Simulation summary

Formula; Space group; Method; Result
MnAlSi; I4mm; r²SCAN; "elastic constant (C11) 343 GPa; elastic constant (C12) 110 GPa; elastic constant (C13) 120 GPa; elastic constant (C33) 310 GPa; elastic constant (C44) 209 GPa; elastic constant (C66) 171 GPa"
C4H12Cl4FeP; P63mc; r2SCAN+rVV10 shifted to the HSE06 gap; "onset of direct absorption at 1 per μm 4.02 eV; calculated onset above band gap 0.14 eV; onset of direct absorption at 10 per μm 4.33 eV; direct absorption at 589 nm 0.00 per μm; efficiency of an ideal solar cell 0.5 μm thick by direct absorption 0.0 %"
Ti2Rh3Zn; P4/mmm; r²SCAN; "quadrupole coupling size (Zn) 2.87 MHz; highest NQR line (Zn) 0.861 MHz"
CaSiN2 (calcium silicon nitride); Cmce; r²SCAN; "mean Bader basin volume (Ca) 12.7 Å³; mean Bader basin volume (Si) 3.3 Å³; mean Bader basin volume (N) 17.1 Å³"
Ba5Sn4; C2/m; r²SCAN; "absorption of a small sphere in water (400 to 700 nm) 16 μm²/μm³; absorption of a small sphere in water (700 to 1350 nm) 4.0 μm²/μm³"
PbCeBr6; R-3; r2SCAN+rVV10; "electron density of states mass 43 m_e; effective density of conduction states at 300 K 7e+21 per cm³; distance to the next conduction band 0.11 eV; hole mass 2.7 m_e; hole density of states mass 6.1 m_e; effective density of valence states at 300 K 3.8e+20 per cm³"
Au5ZnBi; P4/mmm; HSE; calculated band gap with spin-orbit coupling 0.00 eV
TlAg2CrF8; P2/m; r2SCAN+U; "electron mass (at 3° from [101]) 0.52 m_e; electron mass (along b) 0.80 m_e; electron mass (along [10−1]) 1.0 m_e"
C12H11N5O2S; P-1; r2SCAN+rVV10; "electrons per atom (filled shells, C 2p) 2.6; band centre from the valence band top (filled shells, C 2p) -5.58 eV; electrons per atom (filled shells, H 1s) 0.6; band centre from the valence band top (filled shells, H 1s) -6.40 eV; electrons per atom (filled shells, O 2p) 4.0; band centre from the valence band top (filled shells, O 2p) -5.60 eV"
Nd3Ir4Ge13; Pm-3n; r²SCAN; formation energy -0.51 eV per atom
BaPdPtIn2; P4/nmm; r²SCAN; formation energy -0.76 eV per atom
Sr2SnO4; Cmce; r²SCAN; "mean Bader charge (Sr) 1.60 e; mean Bader charge (Sn) 2.55 e; mean Bader charge (O) -1.44 e"